First-principles data

compound; symmetry; system; theory; remark; result
Sm₈CoGa₃; #186; -; r²SCAN; -; energy above the convex hull 0.0 meV/atom
chalcopyrite CuBSe₂; -; Bᵢ; r2SCAN with HSE06 band edges; further charges may be stable; "zero-phonon line (ZPL) for electron capture at q = +1 1.30 eV; dFC (electron capture, initial charge state +1) 0.55 eV; peak emission energy Eem for electron capture at charge +1 (if radiative) 0.75 eV"
SrLa₄ON₄; #87; -; HSE06+SOC; -; "thermopower S (undoped, a direction, 600 K) -1056 μV/K; thermopower S (undoped, a direction, 900 K) -760 μV/K; intrinsic c-axis thermopower at 600 K 111 μV/K; intrinsic c-axis thermopower at 900 K 44 μV/K"
P-4m2 AlInAs2(001) [zincblende (100)] on I-42d MgSiAs2(001), fit 2; -; -; HSE; not checked against measurements; barrier height for holes going from AlInAs₂ to MgSiAs₂ 0.14 eV
Sc2HfRh; P4/mmm; -; r²SCAN; -; "magnitude of the Hf quadrupole coupling constant 1085 MHz; highest Hf NQR frequency 232 MHz; electric field gradient Vzz at Rh 2.27 ×10²¹ V/m²; quadrupole asymmetry parameter for rhodium 0.00"
MoTe₂; #187; positive charge carriers (holes); r2SCAN+SOC; The undoped crystal's own electrons and holes change the coefficient by 10 μV/K or more up to 10¹⁹ per cm³ at 900 K, and the second set's often at heavier doping and lower temperature too. Those values hang on the gap, and on giving electrons and holes the same relaxation time. r2SCAN usually makes a gap too narrow. HSE06 gives these bands a gap of 1.17 eV; Seebeck coefficient S at T = 900 K and doping concentration 1e+18 cm⁻³ 59 μV/K
TaNiIr; P63/mmc; 193Ir Mössbauer spectrum; r²SCAN; -; "Mössbauer quadrupole splitting of iridium -3.89 mm/s; electric field gradient Vzz at Ir -25.2 ×10²¹ V/m²; quadrupole asymmetry parameter for iridium 0.00"
Ca₂AuIn₈; #123; -; r²SCAN; -; "electric field gradient Vzz at Au 1.52 ×10²¹ V/m²; quadrupole asymmetry parameter for gold 0.00; magnitude of the Au quadrupole coupling constant 20.1 MHz; highest Au NQR frequency 10.0 MHz"
HfSiSe; P4/nmm; holes; HSE06+SOC; -; "Seebeck coefficient S at T = 600 K and doping concentration 1e+18 cm⁻³ -4 μV/K; Seebeck coefficient S at T = 600 K and doping concentration 1e+19 cm⁻³ -4 μV/K; Seebeck coefficient S at T = 600 K and doping concentration 1e+21 cm⁻³ 3 μV/K"
In₀.₂₅Al₀.₄₃₇₅Ga₀.₃₁₂₅N–In₀.₁₂₅Al₀.₃₁₂₅Ga₀.₅₆₂₅N heterointerface, strained to GaN (10−10); -; -; HSE06+SOC; -; "barrier height for electrons going from In₀.₂₅Al₀.₄₃₇₅Ga₀.₃₁₂₅N to In₀.₁₂₅Al₀.₃₁₂₅Ga₀.₅₆₂₅N 0.214 eV; computed band gap of In₀.₂₅Al₀.₄₃₇₅Ga₀.₃₁₂₅N 3.100 eV"
SrNb₂O₆; #14; W_Nb, Wyckoff 4e, x = 0.01, y = 0.53, z = 0.14; r2SCAN with HSE06 band edges; -; "0–0 transition energy for hole capture starting from charge state 0 4.08 eV; structural relaxation energy after a defect of charge 0 captures a hole 0.76 eV; mean phonon energy ħω for hole capture at q = 0 84 meV; lower-bound estimate of the Huang–Rhys parameter S for hole trapping in charge state 0 9.1; classical barrier ΔEb for non-radiative hole capture in the 0 charge state 3.60 eV; emission peak energy for radiative hole capture in charge state 0 3.32 eV"
AuCrS2; R3m; 197Au Mössbauer spectrum; r²SCAN; -; "Mössbauer quadrupole splitting of gold -2.39 mm/s; electric field gradient Vzz at Au -22.6 ×10²¹ V/m²; quadrupole asymmetry parameter for gold 0.00"
Ti₂NbPt₃; #74; -; r²SCAN; -; quadrupole asymmetry parameter for niobium 0.19
BiSbTe₃; #10; Mn_Sb, growth conditions giving the lowest defect formation energy; r2SCAN+rVV10 with HSE06 band edges; further charges may be stable; defect formation energy ΔHD,q (q = -1, EF = EV) 0.44 eV
La₂Pt₃Al₅; #72; -; r²SCAN; -; quadrupole asymmetry parameter for lanthanum 0.03
Hg₂GeO₄; #70; Cl_O, atomic chemical potentials pinned by the products of host decomposition; r2SCAN+rVV10 with HSE06 band edges; -; defect formation energy ΔHD,q (q = +1, EF = EV) -0.15 eV